Computed values

PBE run on CaFe2P2 in I4/mmm, (101) surface, 10.7 Å film (remark: doubtful) finished: density of states within about 0.2 eV of the Fermi level = 0.853 states/eV per atom
PBEsol run on Ti3CN2 in P-3m1, (10-10) surface, 7.9 Å film finished: density of states within about 0.2 eV of the Fermi level = 0.411 states/eV per atom
r2SCAN run on AlBP2 in C2/m, (100) facet, 11.8 Å film finished: density of states within about 0.2 eV of the Fermi level = 0.252 states/eV per atom
PW91 run on indium bismuth telluride In2BiTe3, (10-10)-oriented slab, about 8 Å thick ({211} on the underlying cubic axes), with Y for the outermost In finished: density of states within about 0.2 eV of the Fermi level = 0.335 states/eV per atom
rev-vdW-DF2 run on Mn-Ni-Al compound MnNiAl2 in P4/mmm, (110) facet, 7.8 Å film finished: density of states within about 0.2 eV of the Fermi level = 0.554 states/eV per atom, spin polarisation near the Fermi level = -18.57 %, largest spin moment on one atom = 2.637 μB
r2SCAN run on rhombohedral trinickel disulfide finished: density of states within about 0.2 eV of the Fermi level = 0.419 states/eV per atom
PBEsol run on auricupride (AuCu3) finished: density of states within about 0.2 eV of the Fermi level = 0.285 states/eV per atom
LDA run on MnP-type PdSi in Pnma finished: density of states within about 0.2 eV of the Fermi level = 0.236 states/eV per atom
PBEsol run on NbW3Ti2C6 in C2/m, (010) surface, 13.8 Å film finished: density of states within about 0.2 eV of the Fermi level = 0.413 states/eV per atom
PBE run on gray antimony (Sb) (remark: doubtful) finished: density of states within about 0.2 eV of the Fermi level = 0.066 states/eV per atom
PBEsol run on hafnium disilicide (HfSi2), (110)-oriented slab, about 11 Å thick, with Nb for the outermost Hf finished: density of states within about 0.2 eV of the Fermi level = 0.450 states/eV per atom
PBEsol run on hafnium tantalum carbide HfTa2C3 in I4/mmm, (001) facet, 6.7 Å film (remark: doubtful: the k-mesh, or the interpolation on it, may be too coarse) finished: density of states within about 0.2 eV of the Fermi level = 0.241 states/eV per atom
PBE+D3(BJ) run on IrAsI in P3m1 finished: density of states within about 0.2 eV of the Fermi level = 0.452 states/eV per atom, mean Fermi velocity = 5.602 10⁵ m/s, shear modulus (Hill average) = 28.88 GPa, Young's modulus (Hill average) = 75.37 GPa, elastic constant C11 = 142.9 GPa, elastic constant C12 = 56.13 GPa
PBE run on Fe3CoPdNi in Amm2, (010) surface, 5.6 Å film finished: density of states within about 0.2 eV of the Fermi level = 1.090 states/eV per atom, spin polarisation near the Fermi level = -71.91 %, largest spin moment on one atom = 3.053 μB
PBEsol run on platinum nickel silicide Pt3NiSi4 in P21/m, (010) facet, 3.5 Å film finished: density of states within about 0.2 eV of the Fermi level = 0.386 states/eV per atom
PBE run on scandium vanadium silicide ScVSi4, (110)-oriented slab, about 8 Å thick (on the ordered crystal's own axes) finished: density of states within about 0.2 eV of the Fermi level = 0.658 states/eV per atom
vdW-DF run on Ag in Fm-3m, (001) surface, 12.2 Å film finished: density of states within about 0.2 eV of the Fermi level = 0.263 states/eV per atom
WC run on hcp copper in P63/mmc finished: density of states within about 0.2 eV of the Fermi level = 0.325 states/eV per atom, mean Fermi velocity = 9.617 10⁵ m/s
AM05 run on AuCuIn2 in P-3m1, (10-10) surface, 14.6 Å film (remark: doubtful) finished: density of states within about 0.2 eV of the Fermi level = 0.377 states/eV per atom
LDA run on CrMoCN in P3m1 (remark: doubtful) finished: density of states within about 0.2 eV of the Fermi level = 0.502 states/eV per atom, mean Fermi velocity = 3.970 10⁵ m/s
LDA run on Ir-Ni-Au compound IrNi2Au in Pmmm, (110) facet, 8.7 Å film finished: density of states within about 0.2 eV of the Fermi level = 1.718 states/eV per atom, spin polarisation near the Fermi level = -13.17 %, largest spin moment on one atom = 0.333 μB
LDA run on manganese zinc sulfide MnZnS2, (110)-oriented slab, about 7 Å thick ({100} on the underlying cubic axes) finished: density of states within about 0.2 eV of the Fermi level = 0.405 states/eV per atom, spin polarisation near the Fermi level = -5.35 %, largest spin moment on one atom = 3.805 μB
PBE run on V-Mo-Ni compound VMoNi4 in C2/m, (110) facet, 9.8 Å film finished: density of states within about 0.2 eV of the Fermi level = 1.008 states/eV per atom
PBE run on Fe-Pt-Ni compound FePtNi2 in Pmmm, (110) facet, 6.4 Å film finished: density of states within about 0.2 eV of the Fermi level = 1.043 states/eV per atom, spin polarisation near the Fermi level = -76.10 %, largest spin moment on one atom = 3.045 μB